First-principles data

hydroxylated monoclinic HfO2(-111), with 2.3 terminal OH and 2.3 bridging OH per nm², C atom (bonded to H and 2 C; one of 3 alike) of intact adsorbed pyridine, coverage 0.76 per nm² by HSE06 ΔSCF on r2SCAN+rVV10 geometries (remark: not checked against measurements) => shift in C 1s binding energy relative to C with H and 2 C neighbours in gas-phase pyridine, averaged over 3 such atoms 0.00 eV
bare (-111) surface of monoclinic ZrO2, C atom (bonded to H, 2 C and Co; one of 5 alike) of intact adsorbed CoCp(CO)2, 0.75 nm⁻² coverage by HSE06 ΔSCF on r2SCAN+rVV10 geometries (remark: not checked against measurements; less sure, as electrons probably drifted into a level that the hole pulls down) => core-level C 1s binding-energy shift (relative to C bonded to H, 2 C and Co in gaseous CoCp(CO)2) -1.29 eV
clean (110) surface of molybdenum, C atom (bonded to 2 H, O and C; one of 3 alike) of intact adsorbed (3-aminopropyl)triethoxysilane, 0.65 nm⁻² coverage by RPBE ΔSCF on r2SCAN+rVV10 geometries (remark: not checked against measurements) => core-level C 1s binding-energy shift (relative to C bonded to 2 H, O and C in gaseous APTES, after adding the adsorbate-free surface's work function) -0.79 eV
(0001) face of ruthenium with 25% of its hcp hollows filled by oxygen in a 2×2 superstructure, C atom (bonded to 2 H, N and C) of intact adsorbed HNEtMe, 0.99 nm⁻² coverage by r2SCAN ΔSCF on r2SCAN+rVV10 geometries (remark: not checked against measurements) => core-level C 1s binding-energy shift (relative to C bonded to 2 H, N and C in gaseous HNEtMe, after adding the adsorbate-free surface's work function) -0.69 eV, initial-state part of the C 1s shift (relative to C bonded to 2 H, N and C in gaseous HNEtMe, after adding the adsorbate-free surface's work function) 1.61 eV, final-state (screening) part of the C 1s shift (relative to C bonded to 2 H, N and C in gaseous HNEtMe, after adding the adsorbate-free surface's work function) -2.30 eV
4H-SiC, substitutional Be on the Si site complexed with substitutional Ti on the Si site (Be_Si–Ti_Si), 4H polytype, charge -2, on the Si site with 4 C at 1.89 to 1.90 Å and the Si site with 4 C at 1.88 to 1.89 Å, atom: C with 2 Si at 1.81 Å, 1 Be at 1.91 Å and 1 Ti at 1.93 Å, 1.9 Å from the defect by HSE06 ΔSCF on r2SCAN geometries (remark: such values missed their lab check) => carbon 1s core-electron binding energy minus its value at the same site in the defect-free lattice -2.11 eV, C 1s XPS chemical shift vs. the mean of all carbon sites in the defect-free crystal -2.13 eV
clean (111) surface of iridium, C atom (bonded to O and Co; one of 2 alike) of intact adsorbed dicobalt hexacarbonyl tert-butylacetylene, 0.63 nm⁻² coverage by RPBE ΔSCF on r2SCAN+rVV10 geometries (remark: not checked against measurements; partly dissociated, with a bond stretched by over 18%; at best metastable, as a reacted form is lower) => core-level C 1s binding-energy shift (relative to C bonded to O and Co in gaseous CCTBA, a mean over 6 such atoms, after adding the adsorbate-free surface's work function) -1.96 eV
a-SiO2 (4.1 F/nm²), C atom (bonded to H, C and N; one of 2 alike) of intact adsorbed imidazole, 0.69 nm⁻² coverage by HSE06 ΔSCF on r2SCAN+rVV10 geometries (remark: not checked against measurements; one small patch, and a learned potential made the glass; the surface is metastable, as it has a lower form) => core-level C 1s binding-energy shift (relative to C bonded to H, C and N in gaseous imidazole, a mean over 2 such atoms) 1.14 eV
clean α-Al2O3(0001) slab, C atom (in C5H7O2; bonded to O and 2 C; one of 2 alike) of reacted acetylacetone (enol) (split into C5H7O2 (on Al) and H (on O)), 0.73 nm⁻² coverage by r2SCAN ΔSCF on r2SCAN+rVV10 geometries (remark: not checked against measurements; other products may be lower; less sure, as electrons probably drifted into a level that the hole pulls down) => core-level C 1s binding-energy shift relative to C bonded to O and 2 C in gaseous Hacac, C-O 1.25 Å, C-C 1.43 to 1.50 Å -0.34 eV, final-state (screening) part of the C 1s shift (relative to C bonded to O and 2 C in gaseous Hacac, C-O 1.25 Å, C-C 1.43 to 1.50 Å) -1.24 eV
clean (110) surface of tungsten, C atom (bonded to H, 2 C and Ru; one of 5 alike) of intact adsorbed RuCpEt(CO)2, 0.88 nm⁻² coverage by RPBE ΔSCF on r2SCAN+rVV10 geometries (remark: not checked against measurements; a charge-transfer final state, so the main line may lie higher) => core-level C 1s binding-energy shift (relative to C bonded to H, 2 C and Ru in gaseous RuCpEt(CO)2, after adding the adsorbate-free surface's work function) -1.06 eV
monoclinic Ga2O3, substitutional C on the O site complexed with substitutional Zn on the Ga site (C_O–Zn_Ga), charge +3, on the O site with 3 Ga at 1.84 to 1.94 Å and the Ga site with 4 O at 1.84 to 1.87 Å, atom: C with 3 O at 1.28 to 1.31 Å, part of the defect by HSE06 ΔSCF on r2SCAN geometries (remark: such values missed their lab check) => C 1s core-level binding energy shift relative to interstitial C in charge state +4 -0.82 eV
clean (111) surface of copper, C atom (bonded to 3 H and C; 3.5 Å above the adsorbate-free surface's top heavy atom; one of 2 alike) of intact adsorbed dicobalt hexacarbonyl tert-butylacetylene, 0.67 nm⁻² coverage by RPBE ΔSCF on r2SCAN+rVV10 geometries (remark: not checked against measurements; partly dissociated, with a bond stretched by over 18%) => core-level C 1s binding-energy shift (relative to C bonded to 3 H and C in gaseous CCTBA, after adding the adsorbate-free surface's work function) -1.75 eV
bare Ge(100) in the p(2×2) buckled-dimer reconstruction, C atom (bonded to 2 O and C, and to Ge of the surface) of intact adsorbed CF3COOH, 0.78 nm⁻² coverage by HSE06 ΔSCF on r2SCAN+rVV10 geometries (remark: not checked against measurements) => ΔBE(C 1s) vs. C bonded to 2 O and C in CF3COOH(g) -5.05 eV
clean GaAs(110) surface, C atom (bonded to H, 2 C and Co; one of 5 alike) of intact adsorbed CoCp(CO)2, 0.74 nm⁻² coverage by r2SCAN ΔSCF on r2SCAN+rVV10 geometries (remark: not checked against measurements; less sure, as electrons probably drifted into a level that the hole pulls down) => core-level C 1s binding-energy shift (relative to C bonded to H, 2 C and Co in gaseous CoCp(CO)2) -0.29 eV, final-state (screening) part of the C 1s shift (relative to C bonded to H, 2 C and Co in gaseous CoCp(CO)2) -1.56 eV
bare wurtzite ZnO(10-10), C atom (in C9H21O3Ti; bonded to 3 H and C; C-C 1.51 Å; one of 4 alike) of the adsorbed product of the step Ti(OiPr)4 → Ti(OiPr)3* + OiPr*, coverage 0.75 per nm² by HSE06 ΔSCF on r2SCAN+rVV10 geometries (remark: not checked against measurements; the product may have lower forms) => core-level C 1s binding-energy shift (relative to C bonded to 3 H and C in gaseous Ti(OiPr)4) -0.19 eV
clean NiSi(010) (Pnma setting, b the shortest axis), C atom (bonded to H and 2 C, and to Ni of the surface) of intact adsorbed CoCp2, 0.89 nm⁻² coverage by RPBE ΔSCF on r2SCAN+rVV10 geometries (remark: not checked against measurements; the thin slab distorts; the surface is metastable, as it has a lower form; partly dissociated, with a bond stretched by over 18%; a bond of the surface opens) => E_B(C 1s) + Φ(adsorbate-free surface) − E_B(C 1s of C bonded to 4 H in gas-phase CH4) -2.16 eV
MgO(111) (hydroxylated, bridging OH: 13.1 nm⁻²), C atom (bonded to 3 H and Ga; one of 3 alike) of intact adsorbed GaMe3, 1.09 nm⁻² coverage by HSE06 ΔSCF on r2SCAN+rVV10 geometries (remark: not checked against measurements) => ΔBE(C 1s) vs. C bonded to 3 H and Ga in GaMe3(g) -2.76 eV